First-principles data

- substrate-free ZrO2 film with a thickness of 6 cation layers, cut parallel to the (111) plane of the polar Pca21 crystal, polar axis c, with 1 × (OH⁻ added on the positive face and H⁺ added on the negative face), doped with 1 Ti for Zr per 46 Å² cell, dopants in the outermost cation layer at the polarization's negative face: r2SCAN+rVV10 (remark: not checked against measurements) solution energy (taking up rutile TiO2 and giving off monoclinic ZrO2) 0.194 eV per Ti